At the GW (G0W0@r2SCAN) level, HP-Bi2O3 (under biaxial strain of -0.8% in the (0001) plane) shows a computed lowest direct band-gap energy E_dir of 2.439 eV. In experiments on unstrained Bi2O3 (β, tetragonal, P-421c), the band gap is 2.58 eV. At the DD-RSH-CAM level, RbAgI2O6 in Pm, monoclinic shows a computed lowest direct band-gap energy E_dir of 4.454 eV. At the B1WC level, ScAlPAs in R3m (-1% biaxial strain in the (11-20) plane) shows a computed lowest direct band-gap energy E_dir of 2.300 eV. According to HSE06+D3(BJ), ZrSnPtS6 in P3m1 (+1.5% shear strain between [1-100] and [0001]) has a computed lowest direct band-gap energy E_dir of 1.834 eV, an energy difference ΔE with respect to the unstrained lattice of 0.257 meV atom⁻¹ and a tangential stress of 0.268 GPa.